Computed values

monoclinic Cs₂Na₃LiAsP [Pm] | DFT (LDA) | calculated smallest direct gap 0.435 eV
PtAg2Cu3 [P2/m] | DFT-PBEsol | energy of formation 0.01 eV/atom
tetragonal barium aluminum gallium telluride (Ba₂AlGa₃Te₈) [P-42m] | HISS | calculated band gap 1.80 eV
tetragonal intermetallic NiCu₂In [P4/mmm] | DFT (r2SCAN) | elastic constant C13 119.4 GPa | elastic constant C33 189.2 GPa | elastic constant C44 69.09 GPa | Poisson's ratio (Hill average) 0.345 | longitudinal speed of sound in a polycrystal 4.779 km/s | transverse speed of sound in a polycrystal 2.324 km/s
tetragonal titanium molybdenum germanide (TiMoGe) [I4/mmm] | r²SCAN+SOC (remark: doubtful: it includes the strain energy of another functional's geometry) | energy of formation -0.46 eV/atom
RbNa2CuO2 [I4mm], on the lattice of KNa2CuO2 | DFT-PBEsol | calculated band gap 1.59 eV
monoclinic Cu₂Ge₃O₈ [C2/m] | revPBE0 (remark: not the ground state) | volume 10.5 Å³/atom
Ta2W2Nb [I4mm] | HISS+SOC | volume 17.0 Å³/atom